Calculated properties

We ran r2SCAN+rVV10 on Cs3YbF6 (Fm-3m) and found that its formation energy is -3.37 eV per atom.

We ran hybrid DFT (HSE06) on TaNbP2 (P1) (remark: doubtful: it includes the strain energy of another functional's geometry) and found that its energy relative to the C2 ordering is -0.061 meV/atom.

We ran SevenNet-0 (machine-learned potential) on MgLi₂SiO₄ (P3̄m1, trigonal) and found that its lowest optical phonon frequency at Γ (imaginary shown as negative) is -210.7 1/cm.

We ran DFT (r2SCAN) on TiSiO₄ (P2, monoclinic) (uniaxially strained by -3.6% along [010]) and found that its energy difference ΔE with respect to the unstrained lattice is 3.724 meV/atom and its σ_uniaxial (tensile > 0) is -1.992 GPa.

When InGaPAs (P1, triclinic) (P1 ordered phase, 58% dissimilar pairs) is calculated with DFT (PBE), the mean atomic volume is 25.0 A^3/atom.

We ran rev-vdW-DF2 on the barium zirconium titanium oxide Ba₂ZrTiO₆ (P4/mmm, tetragonal) ((110) in-plane biaxial strain of -0.5%) and found that its calculated direct band gap is 2.282 eV.

We ran DFT (PBE) on Hf₄CP₄ (I4/mmm, tetragonal) ((001) in-plane biaxial strain of -1.2%) and found that its mean atomic volume is 23.5 A^3/atom.

When γ′-Fe₄N (↑↓↑↓ spin stacking of (111) planes) is calculated with DFT (PBEsol), the DOS within ~0.4 eV of EF is 1.371 states/eV per atom and the largest on-site spin moment is 2.842 μ_B. Experimentally, Fe4N (Pm-3m) has an ordered moment of 3 μB (for Fe, corner site).